Calculated properties

With HSE06 with PBE spin-orbit shift and PBE potential alignment, we obtain for AlSb on Ge5Sn3 at +0.3% strain, cation first (remark: positive if it keeps its carrier in the second material) a VB offset of 0.828 eV and a ΔE_CB of 1.06 eV. Calculations on Al3InP2As2 on SiGe6Sn at −1.6% strain, cation first with r2SCAN (remark: positive if it keeps its carrier in the second material) yield a VB offset of 1.43 eV.